DFT results

GaN, Fe–Al complex (FeGa–AlGa), charge 0, spin 5/2, about C1 symmetry, nucleus: Ga with 4 N at 1.94 to 1.95 Å, 3.2 Å from the atom with the most spin, mean of 2 alike by HSE → net spin on the atom (in its Voronoi cell) 0.009 electrons, net s spin on the atom (in its PAW sphere) 0.002 electrons, net p spin on the atom (in its PAW sphere) 0.004 electrons, net d spin on the atom (in its PAW sphere) 0.004 electrons
rutile (TiO₂), Cr on the Ti site (CrTi), charge -1, spin 3/2, about D2h symmetry, nucleus: Cr with 6 O at 1.98 to 2.00 Å, part of the defect and with the most spin by DD-PBE0 on HSE06 geometries (remark: transition-metal guests' couplings missed their lab check; the orbital term is left out, and may be large) → isotropic ⁵³Cr hyperfine coupling a 29.0 MHz, axial ⁵³Cr hyperfine coupling b (A∥ = a + 2b) 0.92 MHz
A-type La₂O₃, C on the O site (CO), total magnetic moment 2 μB for q = +2 and 1 μB for q = +1 by HISS (remark: one charge is never the lowest (negative U); such barriers missed their lab check, and real ones can be far lower) → classical capture barrier from the configuration-coordinate curves (electron capture at charge +2) 0.35 eV, Marcus capture barrier (electron capture at charge +2) 0.32 eV
hafnon (HfSiO₄), H–Si complex (Hᵢ–Si_{Hf}), charge -1, atom: O with 1 Si at 1.58 Å and 1 Hf at 2.06 Å, 1.8 Å from the defect by r²SCAN → Bader charge of O (ground state) -1.46 e, change in the Bader charge of O (from the perfect crystal) 0.02 e